A Zn atom (bonded to 4 O; 3.32 Å from the defect) at an O vacancy holding one H (charge -1; as H on metal; the missing O was bonded to 1 Ga and 3 Zn; nearest metals Zn at 1.4 Å, Zn at 1.9 Å, Zn at 2.0 Å, Ga at 2.3 Å and Zn at 3.3 Å) in amorphous ternary oxide containing gallium and zinc in a mole ratio of 1 to 5 was studied in HSE06 on r2SCAN geometries (remark: such values missed their lab check; a learned potential made the glass; it may ionize in a larger cell; metals trap two of the electrons, and in HSE06 such forms are almost never as stable as charge +1), where its quadrupole coupling C_Q of ⁶⁷Zn equals 20.1 MHz. Within DFT (r2SCAN), a Zn atom (bonded to 5 O at 1.95 to 2.44 Å) in a-InGaZnO (In:Ga:Zn = 2:1:1) (quenched sample no. 6, free of defects) (remark: such values missed their lab check; a learned potential made the glass) is found to have a quadrupole coupling C_Q of ⁶⁷Zn of -18.2 MHz and a field-gradient asymmetry η of 0.06.